Simulation summary

bare W(110) surface, surface W atom (bonded to 10 W, and to N and C of the adsorbate; 0.1 Å above the adsorbate-free surface's top heavy atom) beside intact adsorbed 1,2,4-triazole, surface coverage 0.88 nm⁻²
functional: r2SCAN+rVV10
d_min(W–W): 2.70 Å
largest bond length d(W–W): 3.30 Å
substrate–adsorbate bond distance d(W–N): 2.11 Å
substrate–adsorbate bond distance d(W–C): 2.43 Å

elementary step (CH3)2NNH2* + * → N(CH3)2* + NH2* on Ru(0001)
functional: rev-vdW-DF2
remark: not checked against measurements
ΔE of reaction with adsorbates at infinite separation: -1.45 eV

the reaction AlH3(N(CH3)3)* → AlH2(N(CH3)3)* + H* on Al-terminated RuAl(100) precovered with 22.3 Ru per nm², 1.07 nm² cell
functional: harmonic transition-state theory on RPBE//rev-vdW-DF2
remark: a bond is so stretched that an adsorbate may be little more than its pieces; the program warned about an electronic state; a pose with a barely broken bond is lower; an adsorbed state may be short-lived; it may split as it lands; the layer is metastable; may be too fast, as any rise to the separated fragments isn't counted
log₁₀ of the forward rate constant kf (s⁻¹) at 200 °C: 11.6
log₁₀ of the forward rate constant kf (s⁻¹) at 300 °C: 11.9
log₁₀ of the forward rate constant kf (s⁻¹) at 400 °C: 12.1

M-phase (P21/c) HfO2 (001) film with 6 layers of metal ions and vacuum on both sides, -3% in-plane biaxial strain, unpassivated
functional: r2SCAN+rVV10
remark: this method missed its lab check
percentage change from bulk in the separation of cation layers 1 and 2 (labelled from the surface inwards, mean of upper and lower faces): 0.8 %
percentage change from bulk in the separation of cation layers 2 and 3 (labelled from the surface inwards, mean of upper and lower faces): 0.5 %
percentage change from bulk in the separation of cation layers 3 and 4 (labelled from the surface inwards, mean of upper and lower faces): 0.4 %

mono-F-terminated Si(100)-(2×1) (one F bonded to each dimer atom), etch step (*Ge)(*Si)SiF2 → the surface without it + SiF2(g) (SiF2 leaving; once the site has reacted with 1 F2; Ge in place of one of the site's Si neighbours), simulation cell with a 1.18 nm² cross-section parallel to the surface
functional: HSE06-D3(BJ)//r2SCAN+rVV10 with a ωB97M-V cluster correction
remark: r2SCAN+rVV10 missed its lab check on desorption
overall reaction energy to the desorbed products: 2.95 eV
E_des of the gaseous product: 0.42 eV

antimony-doped Hf0.5Zr0.5O2, antipolar orthorhombic phase (Pbca), 6.25% of cation sites doped, 1.56% of oxygen sites vacant as compensation, zero stress, one Hf15Zr15Sb2O63 special quasirandom structure (SQS)
functional: DFT-r2SCAN
remark: not checked against measurements
energy relative to the polar orthorhombic Pca2_1 phase: -1.4 meV per formula unit

the gas-phase oxidative addition Ni(CO)3 + SiH2Cl2 → Ni(SiH2Cl)Cl(CO)3
functional: transition-state theory with Eckart tunneling on ωB97M-V//ωB97X-D3(BJ)
remark: this method missed its lab check on rates; may be far slower at low pressure
log10 k at 100 °C (high-pressure limit, k in cm³ molecule⁻¹ s⁻¹): -29.9
log10 k at 200 °C (high-pressure limit, k in cm³ molecule⁻¹ s⁻¹): -26.7
log10 k at 300 °C (high-pressure limit, k in cm³ molecule⁻¹ s⁻¹): -24.6
log10 k at 400 °C (high-pressure limit, k in cm³ molecule⁻¹ s⁻¹): -23.1

(CH3)3CN* + O* → CH3C(CH2)(CH3)N* + OH* on Mo(321)
functional: harmonic transition-state theory on rev-vdW-DF2
remark: this method missed its lab check on barriers
common logarithm of the rate constant of the forward reaction in s⁻¹ per site, at 200 °C and unit coverages: -0.8
common logarithm of the rate constant of the forward reaction in s⁻¹ per site, at 300 °C and unit coverages: 1.4
common logarithm of the rate constant of the forward reaction in s⁻¹ per site, at 400 °C and unit coverages: 3.0
lg(k_rev/s⁻¹) at 300 °C, site-normalised, unit coverages: 2.4

CuAu-ordered GaAlAs2 in P-4m2, Cu on Al's site, an ordered alloy
functional: DD-RSH-CAM
r_min(Cu–As), charge state q = 0: 2.42 Å
Δr(Cu) from the lattice site, q = 0: 0.05 Å
r_min(Cu–As), charge state q = -1: 2.42 Å
Δr(Cu) from the lattice site, q = -1: 0.01 Å
r_min(Cu–As), charge state q = -2: 2.39 Å
Δr(Cu) from the lattice site, q = -2: 0.01 Å

Ta(NH)F2 adsorbed on N-terminated ε-TaN(10-11)
functional: r2SCAN+rVV10//rev-vdW-DF2
remark: the same calculation in rev-vdW-DF2 missed its lab check
formation energy referenced to solid Ta and gas-phase HF, NH3 and H2: -5.85 eV

gaseous BCl2(StBu), name: (tert-butanethiolato)dichloroborane
functional: ωB97M-V//ωB97X-D3(BJ)
remark: not checked against measurements
first vertical ionization energy: 9.59 eV
adiabatic ionization energy: 9.11 eV
electron affinity E(optimized neutral) − E(optimized anion): 0.22 eV
anion vertical electron detachment energy (VEDE): 1.27 eV

amorphous InGaZnO4, Ga atom (bonded to 5 O; 3.94 Å from the defect) at interstitial H (charge -1; as H on metal; nearest metals Ga at 1.6 Å, Zn at 1.8 Å, Zn at 2.9 Å, Ga at 3.1 Å and Zn at 3.5 Å)
functional: DFT-r2SCAN
remark: not checked against measurements; a learned potential made the glass; usually not the lowest form at this charge; includes a lasting rearrangement of the glass; without the cell's charged background, about 0.2 eV higher per unit of positive charge; with the core hole its sign may differ
Ga 1s BE shift (initial state only) vs. mean Ga BE of the defect-free film: -0.03 eV
ΔEB(Ga 1s, initial state) with respect to the same site in the defect-free cell: 0.20 eV

gas-phase electron-impact dissociative ionization TiCl2(NH3) + e⁻ → NH3⁺ + TiCl2 + 2e⁻
functional: r2SCAN-D4//ωB97X-D3(BJ)
remark: not checked against measurements
thermodynamic threshold energy at 0 K: 11.19 eV

free pair of neutral xenon and tungsten atoms, lowest-energy state found, ratio of the interatomic potential to the unscreened nuclear repulsion
functional: scalar-relativistic r2SCAN
remark: not checked against measurements; lacks spin-orbit coupling, which matters here
ratio of the interatomic potential to the unscreened nuclear Coulomb repulsion at 3.25 Å: -8.13e-07

O2* → 2 O* on O-precovered Rh(111) (6.0 O/nm²), 1.01 nm² of surface per periodic cell
functional: r2SCAN+rVV10//rev-vdW-DF2
remark: the same calculation in rev-vdW-DF2 missed its lab check on clean surfaces' barriers; the slab's lower magnetic state isn't used
activation energy (Ea) relative to the adsorbed reactant state: 0.56 eV
activation barrier for the back reaction starting from separately adsorbed products: 2.73 eV
transition-state energy relative to that on the clean surface, both referenced to the gas phase: 0.73 eV

Hf-O bond breaking by H3PO4(aq) in HfO2 modeled as a Hf(OH)3-OHf(OH)3 cluster, microsolvated by 3 extra waters, 1 mol/L etchant, metal binds the entering ligand first
functional: PBE0-D3(BJ)/SMD//B3LYP-D4
remark: this method missed its lab check; includes the metal's uptake of water; the metal may hold too few waters; forms with a further bridge, which can be much lower, were left out
Gibbs free energy of association of the separated reactants into the reactant complex at 25 °C: -83.3 kJ/mol
free energy of the Hf–O bond-forming transition state TS1 relative to the isolated reactants at 25 °C: -49.3 kJ/mol
Gibbs energy with respect to the infinitely separated reactants of the intermediate with the bond intact and a new group other than water coordinated to the metal at 25 °C: -109.2 kJ/mol
ΔG_TS2 relative to the free reactants (Hf-O breaking, T = 25 °C): -68.8 kJ/mol
relative free energy of the product complex (PC) at 25 °C, with the sum of the isolated reactants set to zero: -72.3 kJ/mol

gas-phase reaction CdEt → Cd + Et
functional: a collision-limit estimate on PBE0-D3(BJ)
remark: not checked against measurements
maximum possible log10 k∞ at 200 °C, k∞ in s⁻¹: 12.5
maximum possible log10 k∞ at 300 °C, k∞ in s⁻¹: 13.0

a-SiO2 (4.1 Si-CH3/nm²), F atom (in BF2; bonded to B; one of 2 alike) of reacted BF3 (split into CH3BF2 (with CH3 from the slab, with no bond to the surface) and F (on Si)), surface coverage 0.69 nm⁻²
functional: HSE06 ΔSCF on r2SCAN+rVV10 geometries
remark: not checked against measurements; one small patch, and a learned potential made the glass; other products may be lower
F 1s binding energy minus that of F bonded to B in gaseous BF3: -2.96 eV

TiB2(0001)/w-AlN(0001)/TiB2(0001) junction in short circuit with B termination of both electrodes, ferroelectric: 8 cation layers, single domain, electrodes: AlB2-type TiB2 strained to the ferroelectric, interfaces: abrupt
functional: LDA on r2SCAN+rVV10 geometries
remark: the same calculation in HSE06 missed its lab check
n-type Schottky barrier with polarisation pointing away from the interface: 1.74 eV
φBn at the interface where P points from the film into the electrode: 2.90 eV
EF − EV at the interface that the polarisation points away from: 2.61 eV
Φp (P pointing toward the interface): 1.46 eV

beta-Si3N4, C-H pair (C_N–H_i), charge -1, spin 1/2, on the N site with 3 Si at a mean 1.74 Å, about Cs symmetry, nucleus: Si with 4 N at 1.71 to 1.73 Å, 3.11 Å from the atom with the most spin, mean of 2 alike
functional: PBEsol on HSE06 geometries
remark: this charge is never the stable one
Voronoi atomic spin population ρ: 0.026 electrons

N on O's site in amorphous In-Ga-Zn oxide (In:Ga:Zn = 3:2:1), at an O site originally bonded to Ga at 1.88 Å, Zn at 2.15 Å, In at 2.17 Å, Ga at 2.25 Å, Fermi level at the conduction band minimum, against ½N2 and ½O2
functional: DD-PBE0
remark: a learned potential made the glass; not checked against measurements, and a related check on crystals missed; a single hole may be bound too weakly; one site in one model
defect formation energy, q = 0: 4.51 eV

conversion of adsorbed Ti(N(CH3)2)2Cl2 and AlI2 species into adsorbed Ti(N(CH3)2)2Cl and AlClI2 species on γ-TiAl(110) with Al termination
functional: optB88-vdW//rev-vdW-DF2
remark: the same calculation in rev-vdW-DF2 missed its lab check; a lower minimum lies just before the saddle
ETS − EIS, with the reactants adsorbed separately as the initial state: 0.40 eV

the reaction Mo(NH)Br3* → Mo(HBr)NBr2* on Mo/N-terminated β-Mo2N(001)
functional: r2SCAN+rVV10//rev-vdW-DF2
remark: this method puts whole depositions too far uphill; the program warned about an electronic state; a bond is so stretched that an adsorbate may be little more than its pieces
ΔE of reaction with adsorbates at infinite separation: 2.15 eV

reaction Al(Me-amd)I* → Al(Me-amd)* + I* on Al-terminated θ-CuAl2(001), Me-amd: N,N'-dimethylacetamidinate
functional: optB88-vdW//rev-vdW-DF2
remark: the same calculation in rev-vdW-DF2 missed its lab check
activation energy (Ea) relative to the adsorbed reactant state: 0.53 eV

the gas-phase dissociative electron attachment e⁻ + TiClBr2 → TiBr2⁻ + Cl
functional: ωB97M-V//ωB97X-D3(BJ)
remark: not checked against measurements; a ground state's spin is unsure
thermodynamic threshold energy at 0 K: 2.90 eV

wurtzite GaN with Mg on 25% of the cation sites and Ti on 25% of the cation sites, stress-free, one quasi-random Ga24Mg12Ti12N48 cell
functional: DFT-HSE06
remark: not checked against measurements
static dielectric constant perpendicular to c at fixed strain: 10.74
clamped static relative permittivity along the c axis: 12.51

gaseous (tert-butyl)tris(dimethylamido)tin (Sn(tBu)(NMe2)3), Sn atom (bonded to 3 N and C), one molecule in free space
functional: r2SCAN ΔSCF on r2SCAN+rVV10 geometries
remark: its calibration, in a metal, may not carry over
Sn 3d5/2 binding energy (referenced to the vacuum level, calibrated to one measured line): 491.23 eV

an O vacancy near the interface of amorphous HfO2 on amorphous In2O3, 2.0 Å into the amorphous HfO2 from interface 1, total charge +1, reaction: H in the O vacancy → the vacancy + H on a nearby anion
functional: DFT-HSE06
remark: one path at one site in one model; not checked against measurements
forward barrier height: 1.54 eV

bare TiN(100), ordered monolayer of the phosphonic acid C2H7O3P (R-PO(OH)2 → RPO3H* + ½ H2, R = ethyl), 4.48 molecules per nm², 2 per cell
functional: optB88-vdW on rev-vdW-DF2 geometries
remark: this kind of calculation missed its lab check; such changes were mostly too negative; noisy by about 0.05 eV
Φ_coated − Φ_uncoated: 0.43 eV

an interstitial O2 molecule in amorphous In-Ga-Zn oxide (In:Ga:Zn = 5:1:6), mean over sites beside voids, Fermi level at the conduction band minimum, against O2 gas
functional: DFT-HSE06
remark: a learned potential made the glass; not checked against measurements, and a related check on crystals missed; without dispersion
defect formation energy, q = 0: 1.25 eV
defect formation energy, q = -1: 0.58 eV
defect formation energy, q = -2: 0.32 eV

Al(111) with a terrace Br density of 0.9 per nm², etch step *AlBr + *Br → AlBr2(g) (the Al is an adatom, and takes Br from the terrace), simulation cell with a 1.10 nm² cross-section parallel to the surface
functional: rev-vdW-DF2//r2SCAN+rVV10
remark: not checked against measurements; the open-shell product is less sure
overall reaction energy to the desorbed products: 1.97 eV
E_des of the gaseous product: 2.24 eV

gas-phase dissociative electron attachment e⁻ + Mo(EtCp)H2 → MoH2⁻ + EtCp
functional: PBE0-D3(BJ)//ωB97X-D3(BJ)
remark: not checked against measurements
thermodynamic threshold energy at 0 K: 2.37 eV